r2SCAN on HSE06 geometries predicts that As on Si's site next to interstitial F in alpha-quartz SiO2 (P3221) (charge +1, spin 1/2, about C1 symmetry, nucleus: F with 1 O at 1.93 Å, part of the defect and with the most spin) (remark: in a test radical the isotropic part was over 25% off the all-electron value) has an isotropic part of the fluorine-19 hyperfine coupling of 721 MHz and an anisotropic ¹⁹F hyperfine constant b (A∥ = a + 2b) of 936 MHz.

hybrid DFT (HSE06) gives interstitial W inside the layer in free-standing monolayer WS2 (2H) under 2% biaxial compression a stable charge state at midgap Fermi level of 0.00 e, a maximum stable defect charge q_max of 1 e and a lowest thermodynamically stable charge state of 0.00 e.